| Compound | Symmetry | Method | Wavelength of the dip in R(λ) [nm] | R_min at the reflectivity dip [%] |
|---|---|---|---|---|
| AlFe₃ | I4/mmm, tetragonal | r²SCAN | 450 | 51 |
| Li2IrPtCd2In2 | P-4m2 | r²SCAN | 440 | 41 |
| NiBiSe | P3m1, trigonal | r2SCAN+rVV10 | 690 | 53 |
| Sc2Rh5SnSi2 | P4/mbm | r²SCAN | 420 | 42 |
| BaPdAgGe2 | I-4m2 | r²SCAN | 510 | 36 |
| ZnRhBa₂ | R3m, rhombohedral | r2SCAN+rVV10 | 570 | 43 |
| Zr6SiAs2 | P-62m | r²SCAN | 420 | 33 |
| Sn₃AlSr₄ | Pmm2, orthorhombic | r²SCAN | 450 | 41 |
| GdAg2In | Fm-3m | r²SCAN | 450 | 43 |
| Sn₃Ag₄Ba₂Sb | P-4m2, tetragonal | r²SCAN | 540 | 35 |
| Ta₂BC | Cmcm, orthorhombic | r²SCAN | 720 | 43 |
| CuCrCaAs₂ | I-4m2, tetragonal | r²SCAN | 430 | 33 |
| Mg2IrAl | P63/mmc | r²SCAN | 660 | 39 |
| Sn₃Ni₂₀B₆ | Fm-3m, cubic | r²SCAN | 480 | 43 |
| RhMg₁₁Y | C2/m, monoclinic | r²SCAN | 570 | 65 |
| Al₂Ir₂NiCrZr₂ | P-4m2, tetragonal | r²SCAN | 500 | 45 |